Calculated properties

Ru(acac)2(CO)2 adsorbed on Ru(10-15), acac: acetylacetonate by rev-vdW-DF2 (remark: some starts fell apart, so it may be short-lived) -> length of the longest Ru-C bond within the adsorbed species 1.91 Å